First-principles data

## CuZr₃Te₆ (P31m, trigonal), compare: mixture
RPBE results
RPBE band gap: 0.00 eV

## K4Cu2Te5 (Imm2), compare: mixture
RPBE results
RPBE band gap: 0.00 eV